Calculations on Ag2Ca3Mg (P4/mmm) with DFT-PBEsol yield a product of resistivity and electron mean free path in the ab plane of 11.12 10⁻¹⁶ Ω m², a ρλ product along [001] of 12.18 10⁻¹⁶ Ω m², a Hill-averaged Poisson ratio of 0.308, a polycrystalline P-wave velocity of 3.752 km s⁻¹, a vt (polycrystal) of 1.978 km s⁻¹ and a Debye temperature ΘD from the average sound velocity of 221.7 K.
With DFT-PBEsol, we obtain for CaCu2GaSi (I4mm) a product of resistivity and electron mean free path in the ab plane of 11.34 10⁻¹⁶ Ω m², a ρλ product along [001] of 9.307 10⁻¹⁶ Ω m², a Hill-averaged Poisson ratio of 0.317, a polycrystalline P-wave velocity of 5.105 km s⁻¹, a vt (polycrystal) of 2.643 km s⁻¹ and a Debye temperature ΘD from the average sound velocity of 346.0 K.
Calculations on CuLaNiZn (R3m) (constrained to the YNiCuZn lattice) with DFT-PBEsol yield a product of resistivity and electron mean free path in the ab plane of 8.535 10⁻¹⁶ Ω m² and a ρλ product along [001] of 20.07 10⁻¹⁶ Ω m².
Calculations on Ir2NbRh (P4/mmm) (constrained to the NbRhCo2 lattice) with DFT-r2SCAN yield a product of resistivity and electron mean free path in the ab plane of 9.528 10⁻¹⁶ Ω m² and a ρλ product along [001] of 10.14 10⁻¹⁶ Ω m².
With DFT-r2SCAN, we obtain for CaPPt (P-6m2) a product of resistivity and electron mean free path in the ab plane of 10.15 10⁻¹⁶ Ω m² and a ρλ product along [001] of 39.41 10⁻¹⁶ Ω m².
Calculations on CuLa2Sr (P4mm) (constrained to the SrLa2Ag lattice) with DFT-r2SCAN yield a product of resistivity and electron mean free path in the ab plane of 16.52 10⁻¹⁶ Ω m² and a ρλ product along [001] of 32.70 10⁻¹⁶ Ω m².
With DFT-PBEsol, we obtain for Ca2S3Y (P-3m1) a product of resistivity and electron mean free path in the ab plane of 20.17 10⁻¹⁶ Ω m², a ρλ product along [001] of 106.2 10⁻¹⁶ Ω m², a Hill-averaged Poisson ratio of 0.228, a polycrystalline P-wave velocity of 6.376 km s⁻¹, a vt (polycrystal) of 3.784 km s⁻¹ and a Debye temperature ΘD from the average sound velocity of 449.1 K.
Calculations on Hf3Zn (P4/mmm) with DFT-r2SCAN yield a product of resistivity and electron mean free path in the ab plane of 9.665 10⁻¹⁶ Ω m² and a ρλ product along [001] of 21.66 10⁻¹⁶ Ω m².
Calculations on Na (Im-3m) (-0.75% equibiaxial strain in (111)) with DFT-r2SCAN yield a product of resistivity and electron mean free path in the ab plane of 14.21 10⁻¹⁶ Ω m², a ρλ product along [001] of 14.20 10⁻¹⁶ Ω m² and an avg. in-plane stress (+ = tension) of -0.100 GPa.
With DFT-PBEsol, we obtain for Lu2AuO2 (I4/mmm) a product of resistivity and electron mean free path in the ab plane of 14.42 10⁻¹⁶ Ω m², a Hill-averaged Poisson ratio of 0.321, a polycrystalline P-wave velocity of 3.649 km s⁻¹, a vt (polycrystal) of 1.873 km s⁻¹ and a Debye temperature ΘD from the average sound velocity of 246.8 K.
With DFT-r2SCAN, we obtain for MoSbSi (I4mm) a product of resistivity and electron mean free path in the ab plane of 11.47 10⁻¹⁶ Ω m² and a ρλ product along [001] of 8.353 10⁻¹⁶ Ω m².
Calculations on NiPTa (P-6m2) (constrained to the HfNiP lattice) with DFT-r2SCAN yield a product of resistivity and electron mean free path in the ab plane of 67.10 10⁻¹⁶ Ω m² and a ρλ product along [001] of 55.09 10⁻¹⁶ Ω m².
With DFT-r2SCAN, we obtain for RuB (P63/mmc) a product of resistivity and electron mean free path in the ab plane of 9.232 10⁻¹⁶ Ω m² and a ρλ product along [001] of 3.669 10⁻¹⁶ Ω m².
With DFT-r2SCAN, we obtain for AlCV2 (R-3m) a product of resistivity and electron mean free path in the ab plane of 9.221 10⁻¹⁶ Ω m², a ρλ product along [001] of 10.29 10⁻¹⁶ Ω m² and an energy relative to the P63/mmc phase of 98.21 meV/atom.
Calculations on PtRu (I41/amd) with DFT-r2SCAN yield a product of resistivity and electron mean free path in the ab plane of 4.864 10⁻¹⁶ Ω m² and a ρλ product along [001] of 9.529 10⁻¹⁶ Ω m².
Calculations on Ag (Fm-3m) (+0.8% uniaxial strain along [111]) with DFT-r2SCAN yield a product of resistivity and electron mean free path in the ab plane of 8.513 10⁻¹⁶ Ω m², a ρλ product along [001] of 8.582 10⁻¹⁶ Ω m², a strain energy of 0.324 meV/atom and a longitudinal stress in uniaxial tension (+) or compression (−) of 0.930 GPa.
With DFT-PBEsol, we obtain for ScPd2Mg2 (P-3m1) a product of resistivity and electron mean free path in the ab plane of 12.68 10⁻¹⁶ Ω m², a ρλ product along [001] of 10.46 10⁻¹⁶ Ω m², a Hill-averaged Poisson ratio of 0.327, a polycrystalline P-wave velocity of 4.869 km s⁻¹, a vt (polycrystal) of 2.470 km s⁻¹ and a Debye temperature ΘD from the average sound velocity of 308.1 K.
Calculations on BaCaCuGa (R3m) with DFT-r2SCAN yield a product of resistivity and electron mean free path in the ab plane of 26.42 10⁻¹⁶ Ω m² and a ρλ product along [001] of 29.21 10⁻¹⁶ Ω m².
With DFT-PBEsol, we obtain for Mg2Y3Zn (P-3m1) a product of resistivity and electron mean free path in the ab plane of 14.07 10⁻¹⁶ Ω m², a ρλ product along [001] of 17.61 10⁻¹⁶ Ω m², a Hill-averaged Poisson ratio of 0.279, a polycrystalline P-wave velocity of 4.406 km s⁻¹, a vt (polycrystal) of 2.439 km s⁻¹ and a Debye temperature ΘD from the average sound velocity of 277.4 K.
Calculations on PdRh (P-6m2) (constrained to the PtPd lattice) with DFT-r2SCAN (remark: doubtful: the cells may be in different spin or electronic states, so their differences needn't come from the stated change) yield a product of resistivity and electron mean free path in the ab plane of 6.082 10⁻¹⁶ Ω m² and a ρλ product along [001] of 6.962 10⁻¹⁶ Ω m².
Calculations on Mo2C (P-3m1) (on the lattice of Ta2C) with DFT-PBEsol yield a product of resistivity and electron mean free path in the ab plane of 9.142 10⁻¹⁶ Ω m² and a ρλ product along [001] of 6.362 10⁻¹⁶ Ω m².
Calculations on Ge2Ta (I4/mmm) (constrained to the MoGe2 lattice) with DFT-r2SCAN yield a product of resistivity and electron mean free path in the ab plane of 11.90 10⁻¹⁶ Ω m² and a ρλ product along [001] of 17.06 10⁻¹⁶ Ω m².
With DFT-r2SCAN, we obtain for CuGaRhTi (I-4m2) (constrained to the TiIrRhGa lattice) a product of resistivity and electron mean free path in the ab plane of 12.99 10⁻¹⁶ Ω m² and a ρλ product along [001] of 19.19 10⁻¹⁶ Ω m².
With DFT-r2SCAN, we obtain for AlCu2Ni (I4/mmm) a product of resistivity and electron mean free path in the ab plane of 7.487 10⁻¹⁶ Ω m² and a ρλ product along [001] of 6.492 10⁻¹⁶ Ω m².
Calculations on CuO (P42/mmc) with BEEF-vdW yield a product of resistivity and electron mean free path in the ab plane of 17.38 10⁻¹⁶ Ω m² and a ρλ product along [001] of 8.576 10⁻¹⁶ Ω m².
Calculations on AlInMg2Sr (I4mm) with DFT-PBEsol yield a product of resistivity and electron mean free path in the ab plane of 14.34 10⁻¹⁶ Ω m², a ρλ product along [001] of 15.01 10⁻¹⁶ Ω m² and a Hill-averaged Poisson ratio of 0.369.
With DFT-r2SCAN, we obtain for RuIr2 (I4/mmm) a product of resistivity and electron mean free path in the ab plane of 4.146 10⁻¹⁶ Ω m² and a ρλ product along [001] of 5.869 10⁻¹⁶ Ω m².
With DFT-r2SCAN, we obtain for ZrPdAg2 (I4/mmm) a product of resistivity and electron mean free path in the ab plane of 11.80 10⁻¹⁶ Ω m² and a ρλ product along [001] of 47.80 10⁻¹⁶ Ω m².
Calculations on GeZr (P63/mmc) with DFT-r2SCAN yield a product of resistivity and electron mean free path in the ab plane of 49.12 10⁻¹⁶ Ω m² and a ρλ product along [001] of 34.23 10⁻¹⁶ Ω m².
Calculations on ZnZr (P-3m1) with DFT-PBEsol yield a product of resistivity and electron mean free path in the ab plane of 9.984 10⁻¹⁶ Ω m² and a ρλ product along [001] of 16.11 10⁻¹⁶ Ω m².
With DFT-r2SCAN, we obtain for CSi3 (R3m) (P = 7.5 GPa) (remark: doubtful: the k-mesh, or the interpolation on it, may be too coarse) a product of resistivity and electron mean free path in the ab plane of 14.17 10⁻¹⁶ Ω m² and a ρλ product along [001] of 18.38 10⁻¹⁶ Ω m².
With DFT-r2SCAN, we obtain for NbRhPtPd (I-4m2) (on the lattice of NbRhPtCu) a product of resistivity and electron mean free path in the ab plane of 12.75 10⁻¹⁶ Ω m² and a ρλ product along [001] of 9.126 10⁻¹⁶ Ω m².